With HSE06 hybrid DFT, we obtain for TaMnPtRh in I-4m2 a formation energy of -0.7 eV/atom.

With r2SCAN+SOC, we obtain for Ta2NbW5 in Cmmm a formation energy of -0.1 eV/atom.

With GGA-PBEsol, we obtain for tetragonal La₅Ag₄Sn in P4/mmm, tetragonal a formation energy of -0.3 eV/atom.

Calculations on cubic Li₃Ge in Fm3̄m, cubic with HSE06 hybrid DFT (remark: doubtful: it includes the strain energy of another functional's geometry) yield a formation energy of -0.3 eV/atom.

With GGA-PBEsol, we obtain for cubic K₂SnI₆ a formation energy of -1.0 eV/atom.

Calculations on hexagonal Hf₆RuTeSe in P6̄, hexagonal with GGA-PBEsol yield a formation energy of -0.6 eV/atom.

Calculations on rhombohedral Ta₇Ag₆ in R3̄m, rhombohedral with optB88-vdW (remark: doubtful: it includes the strain energy of another functional's geometry) yield a formation energy of 0.5 eV/atom.

Calculations on VS2 in R-3m with r2SCAN+rVV10 (remark: doubtful: it includes the strain energy of another functional's geometry) yield a formation energy of -1.1 eV/atom.

With vdW-DF3-opt2, we obtain for orthorhombic ordered Sn₀.₅Ge₂.₅Pb in Pmm2, orthorhombic (remark: doubtful: it includes the strain energy of another functional's geometry) a formation energy of 0.2 eV/atom.

Calculations on Cu5NiSn2 in R3m with r2SCAN meta-GGA yield a formation energy of 0.0 eV/atom.

Calculations on Nb2Ir3Zn in P4/mmm with MACE-MPA-0 (machine-learned potential) yield a formation energy of -0.4 eV/atom.

With PET-OMAD-S (machine-learned potential), we obtain for rhombohedral RuCuZn₂ in R3̄m, rhombohedral a formation energy of 0.0 eV/atom.

With HSE06 hybrid DFT, we obtain for monoclinic AgAu₆In₂ in C2/m, monoclinic (remark: doubtful: it includes the strain energy of another functional's geometry) a formation energy of -0.1 eV/atom.

With SevenNet-0 (machine-learned potential), we obtain for rhombohedral lithium bifluoride (LiHF₂) in R3̄m, rhombohedral a formation energy of -2.3 eV/atom. Experiment gives it a formation enthalpy of -938.05 kJ/mol.

Calculations on LaLuS3 in Pnma with HSE06 hybrid DFT yield a formation energy of -2.3 eV/atom.

Calculations on GaAl2Sb3 in P3m1 (P3m1 order with 33% unlike pairs) with PBEsol+D3(BJ) (remark: doubtful: it includes the strain energy of another functional's geometry) yield a formation energy of 0.0 eV/atom.

With SCAN+rVV10, we obtain for orthorhombic NiO₂F in C222₁, orthorhombic (remark: doubtful: it includes the strain energy of another functional's geometry) a formation energy of -0.9 eV/atom.

Calculations on tetragonal CeAg₂In in P4₂/mmc, tetragonal with r2SCAN meta-GGA (remark: doubtful: it includes the strain energy of another functional's geometry) yield a formation energy of -0.1 eV/atom.

With MACE-MPA-0 (machine-learned potential), we obtain for monoclinic MnCo₂Bi₃S₆ in C2/m, monoclinic a formation energy of -0.3 eV/atom.

Calculations on monoclinic Al₅Sn₂ in C2/m, monoclinic with GGA-PBEsol yield a formation energy of 0.1 eV/atom.

With PET-OMat-S+D3(BJ) (machine-learned potential), we obtain for rhombohedral Bi₃InS₆ in R3̄m, rhombohedral (R3̄m ordered phase, 17% dissimilar pairs) a formation energy of -0.5 eV/atom.

With HSE06 hybrid DFT, we obtain for monoclinic TiNb₂NiSi₄ in Pm, monoclinic a formation energy of -0.5 eV/atom.

Calculations on tetragonal Hf₂VIn in P4/mmm, tetragonal with revTPSS yield a formation energy of -0.1 eV/atom.

Calculations on Cd2Mg5S4Se3 in R3m with MS1 (remark: doubtful: it includes the strain energy of another functional's geometry) yield a formation energy of -1.2 eV/atom.